DFT results

| formula | space group | system | theory | remark | result |
|---|---|---|---|---|---|
| Ba2PtGa | R3m | neutral Pt vacancy, 28-atom cell, from the pure elements | HSE06 hybrid DFT | doubtful: it includes the strain energy of another functional's geometry | energy of formation 2.46 eV |
| orthorhombic La2Rh4GaAs3 | C222 | - | DFT (PBEsol) | - | mean density of states in a window of roughly ±0.4 eV centred on E_F 0.642 states/eV per atom |
| rhombohedral Sb4Se3 | R-3m | substitutional tellurium impurity at the selenium site (site 3 of 3), x_Te = 5.56% | HSE06+D3(BJ) | - | mean density of states in a window of roughly ±0.4 eV centred on E_F 0.083 states/eV per atom |
| monoclinic ZrV2Te6 | C2/m | two-dimensional crystal, 1L | optB88-vdW | - | work function 5.05 eV |
| monoclinic Mg2Pd3Pb | C2/m | - | PET-OMAD-S (machine-learned potential) | - | volume 16.8 Å^3/atom |
| orthorhombic NiCu3Ag3Zn | Amm2 | - | MACE-MPA-0 (machine-learned potential) | - | bulk modulus B_0 104 GPa |
| triclinic GaAl2N2As | P1 | - | optB88-vdW | - | mean density of states in a window of roughly ±0.4 eV centred on E_F 0.064 states/eV per atom |
| InGa3Al2N6 | Pmm2 | O substituting for N (site 2 of 4), 1 in 12 | r2SCAN meta-GGA | - | energy of substitution -1.26 eV |